Simulation summary

orthorhombic Li2AuZr (Pmm2, No. 25) by hybrid DFT (HSE06) => calculated VBM–CBM gap 0.00 eV
orthorhombic RuTa2 (Fmmm, No. 69) by hybrid DFT (HSE06) => calculated VBM–CBM gap 0.00 eV
tetragonal Zn2Ni6N (P4/mmm, No. 123) by DFT (LDA) => calculated VBM–CBM gap 0.00 eV
rhombohedral InScS2 (R3m, No. 160) by hybrid DFT (HSE06) => calculated VBM–CBM gap 0.88 eV
monoclinic PtSSe (C2/m, No. 12) by hybrid DFT (HSE06) => calculated VBM–CBM gap 1.21 eV
CaHfF6 (Fm-3m) by PBEsol0+SOC => calculated VBM–CBM gap 10.35 eV
triclinic Tl2MgCaBrCl5 (P1, No. 1) by hybrid DFT (HSE06) (remark: doubtful: the cells may differ in a second way, such as a distortion that only some of them made, so their differences needn't come from the stated change) => calculated VBM–CBM gap 4.68 eV
tetragonal PbSnSi6 (P-42m, No. 111) by DFT (LDA) => calculated VBM–CBM gap 0.00 eV